Computed values

## Ca6Mg5Al (C2/m, No. 12)
rev-vdW-DF2 results
density of states within about 0.4 eV of the Fermi level: 0.751 states/eV per atom

## Mg4Au2Zn (R-3m), neutral Mg vacancy (13-fold site), 28-atom cell
DFT (PBEsol) results
density of states within about 0.4 eV of the Fermi level: 0.342 states/eV per atom

## Co2Al2Ge (P-3m1, No. 164), neutral Al antisite on the Ge site (Al(Ge)), calculated in a cell of 30 atoms
r2SCAN meta-GGA results
density of states within about 0.4 eV of the Fermi level: 0.616 states/eV per atom

## CdIrAlSn (Cmc21, No. 36)
SOGGA results
density of states within about 0.4 eV of the Fermi level: 0.332 states/eV per atom
energy of mixing from CdIrSn2 and CdIrAl2 in the Cmcm structure: -2.737 meV/atom

## TaMn4Ga (F-43m)
HSE06 hybrid DFT results
density of states within about 0.4 eV of the Fermi level: 0.673 states/eV per atom
spin polarisation near the Fermi level: -24.13 %
largest spin moment on one atom: 2.824 μB

## La5InTe4 (I4/m), P substituting for Te, 1 in 16
r2SCAN meta-GGA results
density of states within about 0.4 eV of the Fermi level: 0.468 states/eV per atom

## Hf5Co2Au (I4/mcm, No. 140), Cu substituting for Au (Cu(Au)), on 1 of 4 sublattice sites
DFT (PBEsol) results
density of states within about 0.4 eV of the Fermi level: 0.995 states/eV per atom

## CuAl7 (P1, No. 1), neutral Cu antisite on the Al site (Cu(Al)) (next to 12 Al), calculated in a cell of 32 atoms
r²SCAN+D4 results
density of states within about 0.4 eV of the Fermi level: 0.316 states/eV per atom

## Ti5Sn3 (P63/mcm, No. 193), As substituting for Sn (As(Sn)), x_As = 8.33%
r2SCAN meta-GGA results
density of states within about 0.4 eV of the Fermi level: 0.820 states/eV per atom

## Sr2Ag5Zn5 (Pmmm, No. 47)
HSE06 hybrid DFT results
density of states within about 0.4 eV of the Fermi level: 0.384 states/eV per atom

## Ag2MnSbSe4 (Pmn21, No. 31), neutral Ag vacancy (V(Ag)), calculated in a cell of 32 atoms
r2SCAN meta-GGA results
density of states within about 0.4 eV of the Fermi level: 0.206 states/eV per atom
spin polarisation near the Fermi level: 8.00 %
net spin moment of the cell: 17.11 μB
largest spin moment on one atom: 4.330 μB

## YB6 (Pm-3m), Ta substituting for Y, 1 in 4
DFT (PBEsol) results
density of states within about 0.4 eV of the Fermi level: 0.176 states/eV per atom

## K2NiF4-type Sr2RuO4
DFT-LDA results
density of states within about 0.4 eV of the Fermi level: 0.472 states/eV per atom

## AlSb (Cmcm, No. 63)
r2SCAN meta-GGA results
density of states within about 0.4 eV of the Fermi level: 0.281 states/eV per atom

## CaZn2AlSi (I-4m2, No. 119)
HSE06 hybrid DFT results
density of states within about 0.4 eV of the Fermi level: 0.182 states/eV per atom

## Zr5Si2As (Fmmm, No. 69), neutral N in an interstitial position (N(i)), calculated in a cell of 32 atoms
r2SCAN meta-GGA results
density of states within about 0.4 eV of the Fermi level: 0.670 states/eV per atom